Relaxed structures from a DFT study of Cd on Zn's site at the perfect screw dislocation in ZnTe (F-43m)

They can include metastable forms and reference structures, such as a clean host or a free molecule. Learned potentials proposed many of the starting structures, and made any amorphous part.

The defect in the dipole's cell (CdTe288Zn287), relaxed in r2SCAN:
576
Lattice="22.9788 -21.1906 2.1604 22.2197 21.1906 -2.162 0 0 17.2967" pbc="T T T"
Zn 32.445 11.058 -1.023
Te 14.89 10.087 -0.875
Zn 14.907 7.438 -0.751
Zn 29.919 7.586 -0.773
Te 29.928 10.223 -0.789
Zn 17.392 10.964 -0.698
Te 17.387 13.608 -0.702
Zn 27.392 14.599 -0.667
Te 19.931 6.576 -0.557
Te 27.435 6.677 -0.57
Te 22.411 10.139 -0.599
Zn 24.901 11.05 -0.623
Te 24.897 13.699 -0.581
Zn 19.875 14.515 -0.578
Zn 22.417 7.492 -0.519
Zn 19.957 3.929 -0.363
Zn 27.442 4.038 -0.385
Te 19.854 17.161 -0.441
Zn 22.332 18.08 -0.392
Te 24.978 3.104 -0.292
Te 22.241 20.724 -0.113
Te 22.621 -0.468 0.069
Zn 17.655 0.376 0.066
Zn 25.076 0.47 0.059
Te 15.211 -0.553 0.158
Te 29.993 -0.423 0.173
Zn 22.71 -3.111 0.348
Te 6.108 3.155 0.336
Te 27.741 -3.944 0.46
Zn 38.786 3.899 0.496
Zn 15.232 -3.17 0.562
Zn 30.255 -3.091 0.575
Zn 8.557 4.102 0.639
Te 36.27 3.081 0.773
Te 8.595 6.723 0.765
Te 32.823 -7.489 0.868
Zn 12.745 -6.665 0.964
Te 12.742 -4.034 0.97
Zn 33.722 7.509 0.999
Te 11.114 10.146 1.027
Zn 35.341 -6.643 1.132
Te 35.333 -4.004 1.098
Zn 11.127 7.497 1.132
Te 33.712 10.157 1.097
Te 10.222 -7.484 1.249
Zn 13.629 10.99 1.25
Te 13.69 2.947 1.418
Te 31.192 6.73 1.367
Zn 28.664 11.095 1.398
Zn 37.838 -3.176 1.55
Zn 7.663 -3.082 1.542
Zn 31.154 4.11 1.503
Te 16.163 6.534 1.451
Te 18.653 10.088 1.482
Te 26.17 10.191 1.531
Te 28.668 13.742 1.467
Zn 16.128 14.476 1.452
Zn 16.175 3.872 1.644
Zn 18.657 7.438 1.579
Zn 26.169 7.546 1.593
Zn 21.143 10.999 1.558
Te 21.14 13.647 1.581
Zn 23.628 14.558 1.596
Te 5.151 -3.939 1.659
Te 23.686 6.629 1.656
Te 23.603 17.207 1.745
Te 21.24 3.056 1.837
Te 28.708 3.155 1.795
Zn 23.711 3.985 1.845
Te 37.87 -0.575 2.036
Te 7.424 -0.412 1.962
Zn 40.292 0.38 2.066
Zn 2.476 0.471 2.063
Zn 13.82 0.317 2.218
Zn 21.367 0.422 2.2
Te 18.912 -0.511 2.254
Te 26.326 -0.427 2.263
Zn 28.76 0.541 2.281
Te 21.614 -18.135 2.449
Zn 24.086 -17.206 2.441
Zn 9.686 0.695 2.441
Te 23.979 -3.982 2.535
Zn 18.969 -3.152 2.542
Zn 4.84 4.041 2.512
Te 24.063 -14.561 2.63
Zn 26.464 -3.073 2.583
Te 40.087 3.005 2.584
Zn 19.043 -13.738 2.705
Zn 26.546 -13.644 2.694
Zn 21.525 -10.186 2.723
Te 21.518 -7.538 2.697
Zn 24.006 -6.63 2.685
Te 16.494 -4.062 2.716
Te 16.549 -14.633 2.838
Te 19.034 -11.09 2.798
Te 26.548 -10.998 2.753
Te 29.048 -7.449 2.814
Zn 16.504 -6.7 2.826
Te 31.572 -3.917 2.806
Te 9.868 3.255 2.831
Zn 29.043 -10.096 2.887
Te 34.257 -0.479 2.95
Zn 14.011 -10.202 3.026
Zn 31.561 -6.576 2.983
Zn 35.02 3.99 3.038
Te 14.004 -7.561 3.091
Te 34.985 6.628 3.121
Zn 11.502 -3.086 3.164
Zn 34.103 -3.076 3.243
Te 36.599 -7.556 3.333
Zn 32.445 11.058 3.304
Te 11.643 -0.495 3.442
Te 12.393 6.582 3.351
Te 14.889 10.088 3.446
Zn 8.96 -6.574 3.458
Zn 12.442 3.93 3.466
Te 29.928 10.225 3.537
Te 8.972 -3.917 3.631
Te 32.462 3.268 3.637
Zn 14.907 7.439 3.571
Zn 29.919 7.588 3.556
Zn 17.392 10.96 3.627
Te 17.39 13.603 3.624
Te 39.099 -4.08 3.719
Te 22.411 10.139 3.725
Zn 24.901 11.05 3.701
Te 24.898 13.699 3.743
Zn 19.877 14.513 3.746
Zn 27.392 14.599 3.658
Te 19.931 6.576 3.767
Te 27.434 6.68 3.756
Zn 22.417 7.492 3.805
Zn 41.571 -3.156 3.896
Zn 3.868 -3.073 3.861
Te 17.483 3.002 3.871
Zn 27.441 4.042 3.943
Te 19.858 17.158 3.884
Zn 22.335 18.078 3.932
Zn 32.3 0.7 3.979
Te 24.978 3.106 4.033
Zn 19.958 3.929 3.961
Te 41.534 -0.514 4.202
Te 3.733 -0.427 4.187
Zn 36.424 0.321 4.227
Zn 43.982 0.424 4.25
Zn 6.169 0.541 4.18
Te 22.253 20.722 4.219
Te 22.62 -0.467 4.395
Zn 17.655 0.376 4.391
Zn 25.074 0.471 4.387
Te 15.211 -0.553 4.483
Te 30.04 -0.409 4.485
Te 25.355 -18.085 4.579
Zn 20.34 -17.255 4.652
Te 20.233 -4.026 4.717
Zn 22.711 -3.109 4.673
Te 6.108 3.155 4.66
Te 20.312 -14.608 4.842
Zn 22.797 -13.695 4.805
Te 27.752 -3.937 4.783
Zn 38.771 3.874 4.81
Te 27.813 -14.511 4.858
Te 22.791 -11.047 4.881
Zn 25.281 -10.137 4.907
Te 25.278 -7.489 4.861
Zn 20.255 -6.671 4.857
Zn 27.773 -6.59 4.948
Zn 15.232 -3.169 4.887
Zn 30.265 -3.081 4.898
Zn 15.291 -13.739 5.043
Zn 17.773 -10.217 4.978
Te 17.767 -7.573 4.977
Te 36.284 2.952 5.047
Zn 8.557 4.101 4.963
Zn 30.299 -13.606 5.062
Te 30.308 -10.969 5.074
Te 8.595 6.723 5.089
Te 15.271 -11.092 5.157
Te 32.823 -7.488 5.191
Zn 32.827 -10.138 5.306
Zn 12.745 -6.664 5.289
Te 12.742 -4.034 5.295
Zn 33.718 7.52 5.338
Te 35.341 -4.027 5.44
Te 11.115 10.146 5.351
Te 33.71 10.164 5.428
Zn 35.345 -6.66 5.462
Zn 11.127 7.497 5.456
Te 10.222 -7.484 5.574
Zn 13.631 10.983 5.575
Te 13.689 2.946 5.741
Te 31.192 6.728 5.695
Zn 28.664 11.095 5.725
Zn 31.155 4.105 5.831
Te 16.162 6.533 5.774
Te 18.654 10.085 5.806
Te 28.667 13.742 5.792
Zn 16.126 14.482 5.77
Zn 37.834 -3.172 5.864
Zn 7.663 -3.082 5.866
Zn 18.657 7.436 5.903
Zn 26.169 7.546 5.919
Te 26.169 10.192 5.856
Zn 21.143 10.998 5.883
Te 21.141 13.646 5.906
Zn 23.628 14.557 5.92
Te 5.151 -3.939 5.983
Zn 16.174 3.871 5.968
Te 23.685 6.629 5.981
Te 28.708 3.154 6.12
Te 23.604 17.206 6.07
Te 21.239 3.057 6.162
Zn 23.711 3.985 6.171
Te 37.815 -0.556 6.281
Te 7.424 -0.412 6.286
Zn 40.258 0.377 6.377
Zn 2.484 0.472 6.391
Zn 13.82 0.316 6.542
Zn 21.367 0.423 6.527
Te 18.912 -0.51 6.579
Te 26.34 -0.426 6.582
Zn 28.779 0.538 6.594
Te 21.621 -18.133 6.775
Zn 24.09 -17.203 6.767
Zn 9.686 0.695 6.765
Zn 4.841 4.041 6.837
Te 23.983 -3.981 6.858
Zn 18.969 -3.151 6.867
Zn 26.469 -3.072 6.905
Te 40.08 3.002 6.905
Te 24.065 -14.559 6.955
Zn 19.036 -13.748 7.03
Zn 26.548 -13.643 7.019
Zn 21.522 -10.188 7.047
Te 21.519 -7.54 7.021
Zn 24.007 -6.63 7.009
Te 16.494 -4.062 7.041
Te 19.031 -11.097 7.122
Te 26.549 -10.997 7.078
Te 29.048 -7.449 7.138
Te 31.571 -3.92 7.131
Te 16.542 -14.654 7.161
Zn 29.044 -10.096 7.211
Zn 16.504 -6.699 7.151
Te 9.868 3.255 7.155
Zn 31.561 -6.578 7.307
Te 34.236 -0.489 7.281
Zn 35.04 3.933 7.324
Zn 14.011 -10.201 7.354
Te 14.004 -7.56 7.417
Te 34.99 6.586 7.431
Zn 11.501 -3.087 7.489
Zn 34.102 -3.082 7.573
Zn 32.443 11.059 7.633
Te 36.603 -7.566 7.66
Te 12.393 6.58 7.674
Zn 8.96 -6.575 7.783
Te 11.643 -0.496 7.766
Zn 12.441 3.928 7.79
Te 14.89 10.084 7.771
Zn 14.907 7.435 7.896
Zn 29.92 7.582 7.884
Te 29.927 10.221 7.863
Zn 17.392 10.959 7.949
Te 17.39 13.602 7.941
Te 39.098 -4.071 8.032
Te 8.971 -3.917 7.956
Te 32.469 3.253 7.96
Zn 24.9 11.05 8.026
Zn 27.391 14.599 7.982
Te 19.93 6.576 8.092
Te 27.434 6.677 8.081
Zn 22.416 7.492 8.13
Te 22.41 10.139 8.051
Te 24.897 13.699 8.068
Zn 19.876 14.513 8.069
Zn 41.572 -3.156 8.217
Zn 3.869 -3.074 8.186
Te 17.481 3.002 8.195
Te 19.857 17.158 8.207
Zn 32.296 0.689 8.333
Zn 19.957 3.93 8.286
Zn 27.443 4.038 8.27
Zn 22.334 18.078 8.256
Te 24.979 3.104 8.357
Te 41.518 -0.514 8.51
Te 3.736 -0.428 8.514
Zn 36.413 0.318 8.521
Zn 6.171 0.54 8.506
Te 22.245 20.721 8.538
Zn 43.97 0.422 8.567
Te 22.626 -0.467 8.717
Zn 17.654 0.377 8.715
Zn 25.083 0.469 8.708
Te 15.21 -0.554 8.807
Te 30.032 -0.416 8.813
Te 25.357 -18.085 8.905
Zn 20.336 -17.26 8.974
Te 20.233 -4.028 9.04
Zn 22.711 -3.11 8.995
Te 6.108 3.154 8.985
Zn 22.794 -13.697 9.129
Te 27.751 -3.94 9.107
Zn 38.768 3.868 9.133
Te 20.309 -14.612 9.166
Te 27.813 -14.511 9.182
Te 22.789 -11.05 9.205
Zn 25.279 -10.139 9.231
Te 25.276 -7.491 9.186
Zn 20.254 -6.673 9.18
Zn 15.231 -3.17 9.211
Zn 30.264 -3.086 9.223
Zn 17.77 -10.223 9.302
Te 17.765 -7.578 9.301
Zn 27.771 -6.592 9.272
Zn 8.557 4.1 9.287
Zn 15.286 -13.752 9.363
Zn 30.299 -13.608 9.387
Te 30.307 -10.97 9.398
Te 36.284 2.942 9.37
Te 8.594 6.721 9.413
Te 15.269 -11.103 9.48
Te 32.821 -7.492 9.515
Zn 32.826 -10.141 9.63
Zn 12.744 -6.664 9.614
Te 12.741 -4.034 9.62
Zn 33.724 7.496 9.649
Te 11.114 10.142 9.674
Te 33.712 10.146 9.747
Zn 35.344 -6.67 9.788
Te 35.342 -4.039 9.764
Zn 11.127 7.493 9.78
Te 10.221 -7.483 9.9
Zn 13.63 10.977 9.9
Te 31.195 6.714 10.019
Zn 28.661 11.095 10.047
Te 13.689 2.946 10.066
Te 16.162 6.534 10.1
Te 18.651 10.089 10.132
Te 28.667 13.742 10.116
Zn 16.127 14.471 10.09
Zn 37.833 -3.18 10.181
Zn 7.662 -3.082 10.191
Zn 31.166 4.088 10.16
Zn 18.656 7.439 10.228
Zn 26.167 7.545 10.242
Te 26.168 10.191 10.18
Zn 21.142 10.999 10.207
Te 21.138 13.647 10.231
Zn 23.627 14.558 10.245
Te 5.151 -3.939 10.308
Zn 16.174 3.872 10.293
Te 23.684 6.628 10.305
Te 28.712 3.149 10.445
Te 23.602 17.207 10.394
Te 21.239 3.055 10.485
Zn 23.71 3.984 10.494
Te 37.818 -0.562 10.566
Te 7.425 -0.413 10.612
Zn 40.259 0.375 10.696
Zn 2.479 0.47 10.713
Zn 21.366 0.421 10.847
Te 18.912 -0.512 10.901
Te 26.34 -0.428 10.908
Zn 13.82 0.317 10.867
Zn 28.782 0.533 10.924
Te 21.616 -18.135 11.099
Zn 24.087 -17.206 11.091
Zn 9.687 0.695 11.091
Te 23.979 -3.984 11.181
Zn 18.968 -3.153 11.19
Zn 26.464 -3.075 11.227
Te 40.076 2.998 11.23
Zn 4.838 4.039 11.161
Te 24.062 -14.562 11.278
Zn 26.546 -13.645 11.343
Te 21.516 -7.542 11.345
Zn 24.004 -6.633 11.332
Zn 19.033 -13.751 11.354
Te 19.029 -11.101 11.446
Te 26.547 -11 11.402
Zn 21.52 -10.191 11.371
Te 16.493 -4.065 11.364
Te 16.54 -14.659 11.484
Zn 29.042 -10.099 11.536
Te 29.045 -7.453 11.462
Zn 16.503 -6.703 11.474
Te 31.57 -3.923 11.456
Te 9.868 3.255 11.48
Zn 31.559 -6.581 11.631
Te 34.232 -0.495 11.565
Zn 14.009 -10.208 11.675
Te 14.003 -7.566 11.74
Zn 35.032 3.926 11.657
Zn 11.501 -3.086 11.813
Te 34.99 6.579 11.754
Zn 34.104 -3.085 11.891
Zn 32.444 11.056 11.948
Te 36.602 -7.573 11.986
Te 12.393 6.581 12
Zn 8.959 -6.573 12.107
Te 11.643 -0.496 12.091
Zn 12.442 3.929 12.114
Te 14.889 10.086 12.099
Zn 14.907 7.437 12.222
Zn 29.918 7.583 12.199
Te 29.927 10.221 12.183
Te 39.101 -4.086 12.344
Te 8.971 -3.916 12.28
Te 32.471 3.227 12.295
Zn 17.39 10.964 12.276
Zn 24.9 11.05 12.35
Te 17.385 13.608 12.272
Zn 27.391 14.599 12.306
Te 19.93 6.576 12.416
Te 27.434 6.676 12.403
Te 22.41 10.139 12.375
Te 24.897 13.699 12.392
Zn 19.874 14.514 12.394
Zn 41.57 -3.157 12.54
Zn 3.867 -3.074 12.51
Te 17.482 3.002 12.52
Zn 22.416 7.492 12.454
Te 19.853 17.16 12.532
Zn 19.957 3.929 12.61
Zn 27.443 4.037 12.591
Zn 22.33 18.079 12.58
Zn 32.333 0.654 12.726
Te 24.978 3.104 12.68
Te 41.514 -0.516 12.832
Te 3.733 -0.428 12.838
Zn 36.414 0.294 12.801
Zn 6.168 0.54 12.83
Zn 43.966 0.419 12.889
Te 22.242 20.722 12.861
Te 22.62 -0.469 13.04
Zn 17.655 0.376 13.038
Zn 25.075 0.469 13.027
Te 15.211 -0.554 13.131
Te 30.035 -0.42 13.142
Te 25.353 -18.087 13.229
Zn 20.332 -17.263 13.299
Zn 22.709 -3.112 13.319
Te 6.107 3.154 13.309
Te 20.232 -4.03 13.364
Te 27.742 -3.945 13.429
Te 20.306 -14.615 13.49
Te 27.811 -14.514 13.506
Zn 22.792 -13.7 13.452
Te 22.786 -11.052 13.529
Te 25.272 -7.495 13.509
Zn 20.252 -6.675 13.505
Zn 15.232 -3.17 13.535
Zn 30.253 -3.09 13.543
Zn 38.763 3.867 13.459
Zn 17.768 -10.225 13.626
Zn 25.276 -10.143 13.555
Te 17.764 -7.58 13.625
Zn 27.767 -6.597 13.594
Zn 8.557 4.101 13.612
Zn 15.285 -13.755 13.687
Zn 30.297 -13.611 13.711
Te 30.305 -10.974 13.722
Te 36.284 2.927 13.697
Te 8.594 6.722 13.738
Te 15.268 -11.106 13.804
Te 32.816 -7.499 13.839
Zn 12.744 -6.666 13.936
Te 12.742 -4.035 13.943
Zn 32.824 -10.147 13.953
Zn 33.719 7.509 13.963
Te 11.114 10.145 14
Zn 35.338 -6.677 14.11
Te 35.335 -4.048 14.085
Zn 11.127 7.496 14.105
Te 33.711 10.156 14.067
Te 10.221 -7.486 14.221
Zn 13.63 10.985 14.227
Te 31.192 6.724 14.337
Te 13.689 2.946 14.39
Te 16.162 6.534 14.424
Zn 28.663 11.095 14.37
Te 28.667 13.741 14.439
Zn 16.124 14.487 14.422
Zn 37.836 -3.208 14.489
Zn 7.662 -3.081 14.515
Zn 31.16 4.102 14.47
Te 18.652 10.088 14.455
Te 26.169 10.191 14.503
Zn 21.142 10.999 14.531
Te 5.15 -3.939 14.632
Zn 16.175 3.872 14.617
Te 23.685 6.628 14.628
Zn 18.656 7.438 14.552
Zn 26.169 7.545 14.565
Te 21.138 13.648 14.555
Zn 23.627 14.558 14.569
Te 23.601 17.207 14.718
Te 37.809 -0.604 14.838
Te 21.239 3.056 14.809
Te 28.711 3.149 14.767
Zn 23.71 3.984 14.817
Te 7.424 -0.412 14.936
Zn 40.235 0.365 15.014
Zn 2.476 0.47 15.038
Te 18.912 -0.512 15.226
Te 26.325 -0.431 15.228
Zn 13.82 0.316 15.19
Zn 21.367 0.421 15.172
Zn 28.762 0.53 15.237
Te 21.611 -18.137 15.424
Zn 24.083 -17.208 15.416
Zn 9.686 0.695 15.415
Te 23.978 -3.985 15.506
Zn 18.969 -3.153 15.514
Zn 4.839 4.04 15.485
Te 24.06 -14.564 15.602
Zn 26.463 -3.077 15.552
Te 40.065 2.993 15.559
Zn 19.031 -13.753 15.678
Zn 26.543 -13.649 15.667
Te 26.542 -11.005 15.726
Zn 21.519 -10.192 15.696
Te 21.515 -7.543 15.669
Zn 24.003 -6.634 15.657
Te 16.493 -4.064 15.688
Te 34.049 -0.518 15.741
Te 16.538 -14.66 15.809
Te 19.028 -11.101 15.77
Te 29.034 -7.463 15.787
Zn 16.504 -6.701 15.798
Te 31.537 -3.953 15.777
Te 9.868 3.255 15.804
Zn 29.037 -10.108 15.86
Zn 14.01 -10.205 15.997
Zn 31.547 -6.604 15.956
Zn 35.038 3.956 15.963
Te 14.003 -7.563 16.063
Zn 11.501 -3.087 16.136
Te 34.985 6.605 16.07
Zn 34.052 -3.096 16.186
Te 36.601 -7.563 16.312
Te 12.393 6.581 16.324
Zn 8.96 -6.575 16.43
Te 11.643 -0.496 16.414
Zn 12.442 3.929 16.438
Te 8.971 -3.918 16.603
Te 32.467 3.266 16.61
Te 39.09 -4.066 16.684
Zn 3.866 -3.073 16.834
Te 17.482 3.002 16.844
Zn 41.567 -3.156 16.866
Zn 32.219 0.708 16.919
Te 41.505 -0.513 17.153
Te 3.733 -0.427 17.161
Cd 36.287 0.327 17.2
Zn 43.961 0.421 17.212
Zn 6.168 0.541 17.154
Te 25.354 -18.086 17.552
Zn 20.323 -17.267 17.625
Te 20.233 -4.028 17.689
Te 20.305 -14.617 17.815
Te 27.813 -14.512 17.83
Zn 22.791 -13.701 17.777
Te 25.272 -7.494 17.834
Zn 20.254 -6.673 17.829
Te 22.786 -11.053 17.853
Zn 17.77 -10.22 17.949
Zn 25.277 -10.143 17.88
Te 17.765 -7.576 17.948
Zn 27.766 -6.596 17.921
Zn 15.286 -13.747 18.009
Zn 30.299 -13.607 18.035
Te 30.308 -10.97 18.047
Te 15.269 -11.098 18.127
Zn 32.828 -10.139 18.279
